Computed values

## titanium (Ti) [P6₃/mmc, No. 194], interstitial Ru diffusion
PBEsol on r²SCAN geometries results
remark: not checked against measurements
solution energy at the highest saddle point, relative to bulk Ru: 1.19 eV

## scission of surface-bound Rh(CH₂CHCH)(CO)₂ into surface-bound Rh(CO)₂ and CH₂CHCH on Rh(100)
harmonic transition-state theory on rev-vdW-DF2 results
remark: this method missed its lab check on barriers
log10 of the rate constant of the forward reaction in s⁻¹ at 200 °C: 11.0
log10 of the rate constant of the forward reaction in s⁻¹ at 300 °C: 11.3
log10 of the rate constant of the forward reaction in s⁻¹ at 400 °C: 11.6
log10 of the reverse rate constant in s⁻¹ at 300 °C, per site at unit coverages: 8.9